Calculated properties

We ran r2SCAN on BeMgC (P4/nmm) and found that its energy above competing phases is 185 meV/atom.